HfIrNiSi3 (R3m, No. 160) by r2SCAN -> ΔEf -0.63 eV per atom
ScInSe2 (R3m) by SG4 -> ΔEf -1.14 eV per atom
YCu2Ni2In (P-4m2, No. 115), SL with (m, n) = (2, 2) by PBEsol -> ΔEf -0.34 eV per atom
Pt2B (P63/mmc, No. 194) by r2SCAN -> ΔEf -0.20 eV per atom
HgGeBiSb (I212121, No. 24), SL with (m, n) = (1, 1) by OFR2 (remark: doubtful: it includes the strain energy of another functional's geometry) -> ΔEf 0.15 eV per atom
Y2AgMg (Fm-3m, No. 225) by PBEsol -> ΔEf -0.16 eV per atom
VPdPt (Pmmn, No. 59), SL with (m, n) = (2, 2) by LDA -> ΔEf -0.46 eV per atom
Cu2ScAlO4 (R-3m, No. 166), SL with (m, n) = (1, 1) by PBEsol -> ΔEf -2.23 eV per atom
V2Cr2GaSnC2 (P3m1, No. 156), SL with (m, n) = (1, 1) by r2SCAN (remark: doubtful) -> ΔEf -0.24 eV per atom
Zr4Ni (I4/m, No. 87) by BEEF-vdW -> ΔEf -0.13 eV per atom
ordered Zr0.5Hf0.25Ti0.25Si (Pm, No. 6), SL with (m, n) = (1, 1) by LAK (remark: doubtful: it includes the strain energy of another functional's geometry) -> ΔEf -0.81 eV per atom
Os2MnCoSn8 (P4212, No. 90), SL with (m, n) = (2, 2) by SevenNet-0 (machine-learned potential) -> ΔEf -0.03 eV per atom
Mo2NiPt (Pmm2, No. 25), SL with (m, n) = (3, 3) by SevenNet-0 (machine-learned potential) -> ΔEf -0.23 eV per atom
CrCo2Ru (I-4m2, No. 119) by HSE06 (remark: doubtful: it includes the strain energy of another functional's geometry) -> ΔEf 0.85 eV per atom
TiRhNi4 (F-43m, No. 216) by PET-OMat-S (machine-learned potential) -> ΔEf -0.28 eV per atom
ordered PtPdSi0.5Ge0.5 (P4mm, No. 99), SL with (m, n) = (1, 1) by PET-OMat-S (machine-learned potential) -> ΔEf -0.54 eV per atom
ZnCd5SeSTe4 (P3m1, No. 156), SL with (m, n) = (1, 1) by r2SCAN -> ΔEf -0.60 eV per atom
ordered ZrMo0.5W0.5Se4 (Pm, No. 6), SL with (m, n) = (1, 1) by HSE06+D3(BJ) (remark: doubtful: it includes the strain energy of another functional's geometry) -> ΔEf -0.90 eV per atom
TaRh (Pmma, No. 51) by HSE06 -> ΔEf -0.59 eV per atom
Sr2FeCuO4 (Amm2, No. 38), SL with (m, n) = (1, 1) by WC (remark: doubtful: it includes the strain energy of another functional's geometry) -> ΔEf -2.03 eV per atom
Ni2TeSe3S3 (P31m, No. 157), SL with (m, n) = (1, 1) by r2SCAN (remark: doubtful: it includes the strain energy of another functional's geometry) -> ΔEf -0.10 eV per atom
LaTaO4 (P2/c, No. 13) by MACE-MPA-0 (machine-learned potential) -> ΔEf -3.43 eV per atom
ordered ZnTe0.25S0.25Se0.5 (I-4, No. 82), SL with (m, n) = (1, 1) by r2SCAN -> ΔEf -0.78 eV per atom
ordered Ba0.5Sr0.5NiS3 (P-6m2, No. 187), SL with (m, n) = (1, 1) by PET-OMat-S (machine-learned potential) -> ΔEf -0.87 eV per atom
LaYPt4Ga4 (P4/nmm, No. 129), SL with (m, n) = (2, 2) by SevenNet-0 (machine-learned potential) -> ΔEf -0.98 eV per atom
In2BrCl (P4/mmm), 1 + 1 superlattice by RPA@r2SCAN (remark: doubtful: it includes the strain energy of another functional's geometry) -> ΔEf -0.85 eV per atom
BaCaZn2Bi2H2 (Pm), 2 + 2 superlattice by PBEsol+D3(BJ) (remark: doubtful: it includes the strain energy of another functional's geometry) -> ΔEf -0.52 eV per atom
ordered Hf0.5Zr0.5RhPdAg (Pmmm, No. 47), SL with (m, n) = (1, 1) by LDA (remark: doubtful: it includes the strain energy of another functional's geometry) -> ΔEf -0.62 eV per atom
TiHfCN (C2/m) by PBEsol -> ΔEf -1.44 eV per atom
ordered GeAs0.5P0.5 (Aem2, No. 39), SL with (m, n) = (4, 4) by r2SCAN -> ΔEf 0.09 eV per atom
YLu (P-3m1, No. 164), SL with (m, n) = (4, 4) by r2SCAN -> ΔEf 0.01 eV per atom
La2Y2PTeSe2 (Pm), 1 + 1 superlattice by MACE-MPA-0 (machine-learned potential) -> ΔEf -1.75 eV per atom